Simulation summary

compound  functional  remark  result
diffusion of zinc in bulk iridium  r²SCAN  this method missed its lab check  excess energy of Zn on a substitutional site over the most favorable Zn configuration there 0.00 eV; relative energy of the substitutional Zn–vacancy pair on Ir sites, referenced to the most stable Zn state there 1.63 eV
Zn diffusion along the Σ3(111)[1-10] symmetric tilt GB in fcc Cu  r²SCAN  this method missed its lab check  excess energy of Zn on a substitutional site over the most favorable Zn configuration there 0.00 eV; relative energy of the substitutional Zn–vacancy pair on Cu sites, referenced to the most stable Zn state there 1.10 eV
diffusion of zinc in bulk rhodium  GGA-PBEsol  the same calculation in r2SCAN missed its lab check  excess energy of Zn on a substitutional site over the most favorable Zn configuration there 0.00 eV; relative energy of the substitutional Zn–vacancy pair on Rh sites, referenced to the most stable Zn state there 2.00 eV